Simulation summary

Compound	Symmetry	System	Theory	C-Ta bond distance at the defect site [angstrom]	net spin magnetic moment [μ_B]
o-hafnia	Pca2₁, No. 29	nearest-neighbor C_O–Ta_Hf pair, C1-symmetric defect at the 4-fold O site, q = -1	r²SCAN	1.931	0